At the DFT (r2SCAN) level, copper indium selenide (Cu2InSe3) (space group Cc) shows an elastic stiffness C46 of -7.8 GPa.

At the r2SCAN+rVV10 level, rubidium potassium lanthanum bromide (Rb2KLaBr6) (space group P21/c) shows a mean net atomic charge of Rb from Bader analysis of 0.86 e, a mean net atomic charge of K from Bader analysis of 0.84 e, a mean net atomic charge of La from Bader analysis of 2.02 e and a mean net atomic charge of Br from Bader analysis of -0.76 e.

At the DFT (r2SCAN) level, MgAuZnGa intermetallic (space group R3m) shows an abs. cross section per particle volume (small sphere in water, 400–700 nm) of 17 μm²/μm³ and an abs. cross section per particle volume (small sphere in water, 700–1350 nm) of 4.3 μm²/μm³.

According to r2SCAN+rVV10, La2Zn2I (space group R-3m) has a cell volume per atom of 28.3 Å³ per atom.

According to DFT (r2SCAN), Nb6FeRu intermetallic (space group I4/mmm) has an electronic DOS at the Fermi energy of 0.64 per eV per atom.

According to r2SCAN+rVV10, HgCuAgGeTe4 (space group I-4) has a shortest Cu–Te bond length of 2.54 Å, a shortest Ge–Te bond length of 2.63 Å, a shortest Ag–Te bond length of 2.74 Å and a shortest Hg–Te bond length of 2.85 Å.

At the DFT (r2SCAN) level, zirconium palladium germanide (ZrPd3Ge2) (space group Pmc21) shows a cell volume per atom of 16.5 Å³ per atom.

At the DFT (r2SCAN) level, La2Cu3Al5 (space group Ibam) shows a mean net atomic charge of La from Bader analysis of 1.43 e, a mean net atomic charge of Cu from Bader analysis of -1.79 e and a mean net atomic charge of Al from Bader analysis of 0.50 e.

At the DFT (r2SCAN) level, Zn2YbSrO2S2 (space group P3m1) shows an absorptive part of the interband relative permittivity at 0.5 eV of 2.5, an absorptive part of the interband relative permittivity at 0.75 eV of 1.2, an absorptive part of the interband relative permittivity at 1 eV of 1.6, an absorptive part of the interband relative permittivity at 1.25 eV of 1.9, an absorptive part of the interband relative permittivity at 1.5 eV of 1.2 and an absorptive part of the interband relative permittivity at 2 eV of 2.1.

According to DFT (r2SCAN), Hf5Ru4Cu (space group P4/mmm) has an orbital-resolved DOS at EF for Hf 5d (eV⁻¹ per Hf atom) of 0.39, an orbital-resolved DOS at EF for Ru 4d (eV⁻¹ per Ru atom) of 0.13 and an orbital-resolved DOS at EF for Cu 3d (eV⁻¹ per Cu atom) of 0.16.

At the DFT (r2SCAN) level, Sr3Au4 intermetallic (space group Immm) shows an absorptive part of the interband relative permittivity at 3 eV of 5.6 and an absorptive part of the interband relative permittivity at 5 eV of 4.5.

According to DFT (r2SCAN), magnesium scandium zirconium nitride (MgSc3Zr2N6) (space group C2/m) has a real permittivity ε′ at 633 nm of 4.3 and an imaginary permittivity ε″ at 633 nm of 0.42.

At the DFT (r2SCAN) level, Sc3CoRh2 intermetallic (space group P4/mmm) shows a shortest Sc–Co bond length of 2.73 Å and a shortest Sc–Rh bond length of 2.77 Å.

According to r2SCAN+U, bismuth cobalt rhodium oxide (Bi2CoRhO6) (space group P21/c) has an abs(m_spin) on Co (SOC) of 2.55 Bohr magnetons, an abs(m_spin) on Rh (SOC) of 0.28 Bohr magnetons and a net μ_spin (SOC) of 2.04 μB per formula unit.

According to r2SCAN+rVV10, manganese molybdenum telluride (MnMo6Te6) (space group C2/m) has a zz component of the Mn electric-field-gradient tensor in its principal axis system of -4.83 ×10²¹ V/m², an EFG asymmetry parameter η at the Mn site of 0.30, a magnitude of the Mn quadrupole coupling constant of 38.5 MHz and a highest NQR transition frequency for Mn of 11.4 MHz.

According to r2SCAN shifted to the HSE06 gap, K2VO6P (space group P21/c) has a static index of refraction (electronic only) of 1.67, an ε∞ of 2.78, a 589 nm refractive index of 1.69, a birefringence in the long-wavelength limit of 0.054, a birefringence value (Δn) at λ = 589 nm of 0.060 and an Abbe's number of 35.

At the DFT (r2SCAN) level, Ba3AgSi2O8 (space group C2/m) shows a distance to the convex hull of 65 meV atom⁻¹, a cohesive energy of 5.68 eV/atom and a theoretical density of 5.54 g/cm^3.

At the DFT (r2SCAN) level, calcium magnesium titanium oxide (CaMg2Ti2O7) (space group Cmc21) shows a cell volume per atom of 10.6 Å³ per atom.

According to DFT (r2SCAN), SrPdPtIn2 intermetallic (space group P4/nmm) has an orbital-resolved DOS at EF for Sr 4d (eV⁻¹ per Sr atom) of 0.40, an orbital-resolved DOS at EF for Pd 4d (eV⁻¹ per Pd atom) of 0.24, an orbital-resolved DOS at EF for Pt 5d (eV⁻¹ per Pt atom) of 0.25, an orbital-resolved DOS at EF for In 5s (eV⁻¹ per In atom) of 0.083 and an orbital-resolved DOS at EF for In 5p (eV⁻¹ per In atom) of 0.54.

According to r2SCAN + spin-orbit coupling, CsAg2InCl6 (space group R3) has a valence-band spin splitting of 56 meV and a CB spin splitting of 0.00 meV.

At the r2SCAN+rVV10 level, barium tin arsenide (BaSnAs2) (space group I4/mcm) shows a colour parameter L* of 70, a redness (a*) of 2, a CIELAB b* (+ yellow, − blue) of -1 and a C* (CIELAB color) of 2.

At the DFT (r2SCAN) level, CaMnSn intermetallic (space group P4/nmm) shows a conduction-band effective mass of 0.64 m0.

At the DFT (r2SCAN) level, L21 InTiCu2 shows a reflectance at a wavelength of 450 nm of 37 %, a reflectance at a wavelength of 550 nm of 35 %, a reflectance at a wavelength of 633 nm of 41 % and a reflectance at a wavelength of 650 nm of 42 %.

At the r2SCAN+U level, cobalt platinum oxide (Co2Pt2O7) (space group Fd-3m) shows a magnetic moment of 0.36 Bohr magnetons per atom.

According to DFT (r2SCAN), Sc4Pt2Au (space group R-3m) has an electronic DOS at the Fermi energy of 0.67 per eV per atom.

At the DFT (r2SCAN) level, Pd6CuIn3 intermetallic (space group P21/m) shows a shortest Pd–Cu bond length of 2.62 Å and a shortest Pd–In bond length of 2.64 Å.

At the r2SCAN+rVV10 shifted to the HSE06 gap level, lithium silver strontium bromide (LiAgSr2Br6) (space group R3) shows a direct-transition absorption onset at α = 1 × 10⁴ cm⁻¹ of 5.40 eV, a theoretical absorption onset relative to the band gap of 0.91 eV, a direct-transition absorption onset at α = 10 × 10⁴ cm⁻¹ of 6.03 eV, a direct-transition absorption coefficient α(589 nm) of 0.00 per μm and a maximum theoretical PV efficiency for a 0.5-micrometer-thick absorber (direct absorption only) of 0.0 %.

At the DFT (r2SCAN) level, sarrabusite (Pb5CuSe4O12Cl4) shows an n-type DOS effective mass of 11 m0, a 300 K effective density of conduction-band states NC of 8.8e+20 cm⁻³, an energy of the next same-spin conduction band above the lowest conduction band of 0.00 eV, an effective hole mass of 16 m0, a density of states effective mass of holes of 9.3 m0 and an effective density of states for holes at room temperature of 7.1e+20 cm⁻³.

At the DFT (r2SCAN) level, Pd2Pt5Zn (space group I4/mmm) shows a cell volume per atom of 14.9 Å³ per atom.

According to DFT (r2SCAN), rubidium ruthenium fluoride (Rb2RuF8) (space group C2/m) has a mean net atomic charge of Rb from Bader analysis of 0.94 e, a mean net atomic charge of Ru from Bader analysis of 2.55 e and a mean net atomic charge of F from Bader analysis of -0.55 e.

According to DFT (r2SCAN), Y2Ag3ZnAl4 (space group P-4m2) has an E_form of -0.36 eV/atom.

According to r2SCAN+rVV10, cesium hexachloroiridate(IV) (Cs2IrCl6) (space group Fm-3m) has a conduction-band effective mass of 5.00 m0.